Computed values

Compound; Space group; System; Theory; Remark; Result
Bi5AuCa8; I-4; neutral C_{i}, calculated in a cell of 28 atoms; DFT-HSE06; -; "computed widest gap near the Fermi level 0.462 eV; computed gap between filled and empty levels 0.462 eV"
Zn3BeTe4; P3m1; Sb_{Te} (site 3 of 4), site fraction 1/16; PBEsol+D3; -; "computed widest gap near the Fermi level 1.302 eV; computed gap between filled and empty levels 0.000 eV"
ZnNiCaSr; R3m; (11-20)-oriented surface, 6.3 Å thick; DFT-HSE06; -; density of states within about 0.2 eV of the Fermi level 0.580 states/eV per atom
RhRuTe4; P2_1/c; -; DFT-PBEsol; -; formation energy -0.39 eV per atom
Ge2AlTaO6; -; Bi substituting for Ge in a sheet, 1 in 6; DFT (LDA); doubtful: it includes the strain energy of another functional's geometry; substitution energy 2.17 eV
Al4P3As; P3m1; Sb_{As}, site fraction 1/4; WC; doubtful: it includes the strain energy of another functional's geometry; substitution energy 1.14 eV
AuBi; -; (001) film, about 12 Å thick, with Pd for the outermost Au; HSE12s+SOC; -; computed band gap 0.00 eV
AlNiMoTa; F-43m; Re_{Mo}, 12.5% Re doping; HLE17; doubtful: the average over energy may be far from the value at the Fermi level itself, and can even change the other way; density of states within about 0.4 eV of the Fermi level 0.616 states/eV per atom
AuPO4; C2/c; -; DFT-PBEsol; -; "lattice constant a 7.651 Å; lattice constant c 7.631 Å; β of the conventional cell 98.80 °"
wurtzite aluminum phosphide; -; (11-20)-oriented surface, 11.6 Å thick; DFT (LDA); doubtful: it includes the strain energy of another functional's geometry; surface energy 0.99 J/m²
In2Sc3Mg; -; thin (10-10)-oriented layer, thickness ≈ 9 Å, indexed as {211} in the underlying cubic cell, Ga substituted for the outermost In; DFT (LDA); -; density of states within about 0.2 eV of the Fermi level 1.087 states/eV per atom
ZnSr2PAs; P2_1/m; -; r2SCAN+rVV10; -; volume 27.4 Å³ per atom
Al6Pd5; C2/m; Zn_{Al} (12-fold site), site fraction 1/30; DFT-r2SCAN; -; density of states within about 0.4 eV of the Fermi level 0.308 states/eV per atom
BiMnCsCl6; P312; (11-20)-oriented surface, 13.7 Å thick; HISS; -; magnetic moment 0.56 μB per atom
MnCr2O8; P-3; sheet, 1 layer; DFT-HSE06; -; ionization energy 9.93 eV
GaNiFeNb; I-4m2; -; DFT-PBEsol; -; lowest optical phonon at the zone centre (negative if imaginary) 138.0 cm⁻¹
SnCo2U2; P4/mbm; (100)-oriented surface, 7.2 Å thick; DFT-r2SCAN; doubtful: it includes the strain energy of another functional's geometry; surface energy 1.54 J/m²
AlIn6P5Sb2; R3m; -; DFT-PBEsol; -; bulk modulus 59 GPa
orthorhombic strontium stannate; Pnma; Ba_{Sr}, site fraction 1/8; vdW-DF3-opt1; doubtful: it includes the strain energy of another functional's geometry; substitution energy 0.41 eV
Ga2MoTa2; P4/mbm; (100)-oriented surface, 13.4 Å thick; DFT-r2SCAN; -; density of states within about 0.2 eV of the Fermi level 0.556 states/eV per atom
CuBa2O3; Immm; Sc_{Cu}, site fraction 1/5; r2SCAN+SOC; doubtful: a missing or small moment may come from starting with too little spin, or none; density of states within about 0.4 eV of the Fermi level 0.163 states/eV per atom
AlHgSCl; P3m1; (11-20)-oriented surface, 9.1 Å thick; DFT-r2SCAN; -; computed band gap 1.98 eV
Al2In2ScN5; Cm; neutral v_{Al} (site 2 of 2), 30-atom supercell, referenced to the pure elements; DFT (LDA); doubtful: it includes the strain energy of another functional's geometry; formation energy 7.22 eV
CoFeSi; Pnma; -; rev-vdW-DF2; -; "density of states within about 0.4 eV of the Fermi level 1.198 states/eV per atom; spin polarisation near the Fermi level -18.34 %; largest spin moment on one atom 0.683 μB"